| formula | space group | functional | result |
|---|---|---|---|
| PaCs2S3 | Cmcm | r2SCAN+rVV10 shifted to the HSE06 gap | theoretical absorption threshold measured from the band-gap energy 0.01 eV; direct absorption onset at α = 10 μm⁻¹ 2.19 eV; direct-transition absorption coefficient α(589 nm) 2.6 per μm; ideal PCE at 0.5 μm absorber thickness (direct transitions only) 18.6 % |
| Au3PtSr4 | Pmm2 | r²SCAN | minimum Pt–Au interatomic distance 2.89 angstrom; minimum Au–Au interatomic distance 2.91 angstrom; minimum Sr–Pt interatomic distance 3.16 angstrom; minimum Sr–Au interatomic distance 3.24 angstrom |
| GaZn2Pt4Hf | P4/mmm | r²SCAN | reflectivity at 450 nm 48 %; reflectivity at 550 nm 50 %; reflectivity at 633 nm 52 %; reflectivity at 650 nm 52 % |
| ThP2N4 | C2 | r²SCAN | energy offset between the first and second valence bands 0.75 eV |